Calculated properties

compound, space group, system, theory, result
PtAl2, Fm-3m, "fluorite-type structure, in compression along [100], other stresses relaxed", RPBE, true compressive stress (at 0.8% compressive strain) 0.68 GPa; true compressive stress (at 2% compressive strain) 1.77 GPa; true compressive stress (at 4% compressive strain) 3.80 GPa; true compressive stress (at 6% compressive strain) 6.40 GPa; true compressive stress (at 8% compressive strain) 9.46 GPa; true compressive stress (at 10% compressive strain) 12.8 GPa
ZrN, Fm-3m, "in compression along [110], other stresses relaxed", r2SCAN meta-GGA, true compressive stress (at 12% compressive strain) 57.4 GPa; true compressive stress (at 14% compressive strain) 69.6 GPa; true compressive stress (at 16% compressive strain) 81.8 GPa; true compressive stress (at 18% compressive strain) 92.1 GPa; true compressive stress (at 20% compressive strain) 104.6 GPa